LiPd2Tl (I4/mmm): theory against experiment

Lattice constant a
- calculated, DFT (PBE): 4.183 Å
- experiment: 4.137 Å (ternary variant of Al3Ti type)

Lattice constant c
- calculated, DFT (PBE): 7.552 Å
- experiment: 7.318 Å (ternary variant of Al3Ti type)